r2SCAN molecular dynamics gives one impact of a neutral 50 eV Ar atom on adsorbate-free buckled-dimer Si(100)-p(2×2) surface (polar angle 30° from the surface normal, flight line 0.69 Å from Si at the top and 1.27 Å from Si 1.4 Å down from the top, slab temperature 0 K, depth = distance below the highest host atom, negative if above) (remark: one trajectory, not a mean) a depth z of the projectile 0.8 fs into the simulation of -2.94 Å, a depth z of the projectile 5 fs into the simulation of -2.38 Å, a depth z of the projectile 9.2 fs into the simulation of -1.82 Å, a depth z of the projectile 13.5 fs into the simulation of -1.25 Å, a depth z of the projectile 18.1 fs into the simulation of -0.70 Å and a depth z of the projectile 19.1 fs into the simulation of -0.58 Å.
r2SCAN molecular dynamics gives one impact of a neutral 50 eV Ar atom on bare (100) face of Si0.5Ge0.5 reconstructed into a p(2×2) pattern of tilted dimers (incident along the normal, aimed at a point 0.1 Å from the middle of the widest gap between the top atoms, on a line that passes 0.51 Å from Ge 2.9 Å below the top and 1.52 Å from Ge 4.3 Å below the top, slab at 0 K, at maximum force on the projectile) (remark: the slab is thin for this impact; one trajectory, not a mean) a depth of the incident particle beneath the highest host atom (negative when above) of 1.84 Å.
r2SCAN molecular dynamics gives one impact of a neutral 25 eV Xe atom on m-HfO2(-111) fluorinated to 18.3 F atoms/nm² (0° incidence (along the normal), aimed 0.1 Å from the top Hf atom, passing an F 1.8 Å above the top at 0.54 Å and an Hf at the top at 0.10 Å, slab temperature 0 K, depths from the uppermost host atom, positive into the slab) (remark: one trajectory, not a mean) a depth z of the projectile 77.2 fs into the simulation of -1.77 Å, a depth z of the projectile 104.1 fs into the simulation of -1.70 Å, a depth z of the projectile 144.9 fs into the simulation of -2.03 Å, a depth z of the projectile 186.9 fs into the simulation of -2.50 Å, a depth z of the projectile 228 fs into the simulation of -3.03 Å and a depth z of the projectile 270 fs into the simulation of -3.59 Å.
r2SCAN molecular dynamics predicts that one impact of a neutral 25 eV Ar atom on α-quartz SiO2(0001) with 9.7 geminal silanols per nm² plus 2.8 HCl per nm² (incident along the normal, on a line that passes 1.88 Å from Cl 2.1 Å above the top and 0.48 Å from H 0.6 Å above the top, slab at 0 K, depths below the host's highest atom, negative above it) (remark: one trajectory, not a mean) has a depth z of the projectile 39 fs into the simulation of -1.48 Å, a depth z of the projectile 41.3 fs into the simulation of -1.31 Å, a depth z of the projectile 87.5 fs into the simulation of -0.18 Å, a depth z of the projectile 157.7 fs into the simulation of -0.21 Å, a depth z of the projectile 232.4 fs into the simulation of -1.15 Å and a depth z of the projectile 324.6 fs into the simulation of -2.70 Å.
r2SCAN molecular dynamics gives one impact of a neutral 15 eV Ar atom on bare GaN(10-10) (incident along the normal, aimed at a point 0.1 Å from the middle of the widest gap between the top atoms, on a line that passes 1.64 Å from N at the top and 1.73 Å from Ga 0.3 Å below the top, slab at 0 K, depths below the host's highest atom, negative above it) (remark: one trajectory, not a mean) a depth z of the projectile 1.3 fs into the simulation of -3.24 Å, a depth z of the projectile 8.9 fs into the simulation of -2.59 Å, a depth z of the projectile 16.5 fs into the simulation of -1.94 Å, a depth z of the projectile 24.3 fs into the simulation of -1.31 Å, a depth z of the projectile 34.2 fs into the simulation of -0.62 Å and a depth z of the projectile 40 fs into the simulation of -0.34 Å.